Formula  Symmetry  System  lab value  Functional  Remark  Result
Li2PrAlO4  I-42m  (101) surface  -  DFT-LDA  -  surface energy σ 1.56 J m⁻²
AgBe₂InTe₄  I-4  point defect Hᵢ  -  the study of a defect (r²SCAN+rVV10, against HSE06's band edges)  -  defect formation enthalpy at mid-gap EF under the growth conditions most favourable to the defect 1.96 eV
AgCrTe₂  R-3m  -  -  r²SCAN+rVV10  the magnetic order is undecided  magnetic moment per atom 0.00 Bohr magnetons per atom
HgBeO₂  P2₁  -  -  r²SCAN+rVV10  -  modulus of rigidity 26 GPa; Young's modulus of elasticity 69 GPa
Ca₂MgTe₃  C2/m  -  -  r²SCAN+rVV10  -  mass per unit volume 4.50 g/cm³; ΔE vs. competing phases 32 meV/atom; atomization energy per atom 3.89 eV/atom
Nb₃Pb  P4/nmm  -  Nb3Pb (A15, Pm-3n): band gap 0 eV (a metal, no gap)  r2SCAN meta-GGA  -  calculated E_gap 0.00 eV
Ti₇N₈  Fm-3m  point defect Heᵢ  -  r2SCAN meta-GGA  -  net cell magnetic moment change ΔM for one added He atom 0.00 μB
MgMnCr₅Te₈  C2/m  -  -  r2SCAN meta-GGA  -  bulk elastic modulus 56 GPa